{"compound": "orthorhombic Zn(SeCN)₂", "space_group": "Fdd2, no. 43", "method": "r2SCAN, of the electrons alone, at long wavelengths", "optical index n": 1.603, "birefringence": 0.244}
{"compound": "tetragonal Ag₄CuI₄Br", "space_group": "I4̄, no. 82", "method": "r2SCAN, of the electrons alone, at long wavelengths", "optical index n": 2.205, "birefringence": 0.014}
{"compound": "monoclinic Bi₂HgSe₂Cl₄", "space_group": "P2₁/c, no. 14", "method": "r2SCAN, of the electrons alone, at long wavelengths", "optical index n": 2.506, "birefringence": 0.304}
{"compound": "trigonal SrCdAsH", "space_group": "P3m1, no. 156", "method": "r2SCAN, of the electrons alone, at long wavelengths", "optical index n": 2.959, "birefringence": 0.338}
{"compound": "rhombohedral HfAs₂O₇", "space_group": "R3̄, no. 148", "method": "r2SCAN, of the electrons alone, at long wavelengths", "optical index n": 1.674, "birefringence": 0.031}
{"compound": "Na5AsS4F2", "space_group": "Amm2", "method": "r2SCAN, of the electrons alone, at long wavelengths", "optical index n": 1.808, "birefringence": 0.070}
{"compound": "monoclinic Ba₂Bi₂O₂S₃", "space_group": "C2/m, no. 12", "method": "r2SCAN, of the electrons alone, at long wavelengths", "optical index n": 2.609, "birefringence": 0.822}
{"compound": "monoclinic NaSbTe₂", "space_group": "C2/c, no. 15", "method": "r2SCAN, of the electrons alone, at long wavelengths", "optical index n": 3.521, "birefringence": 0.803}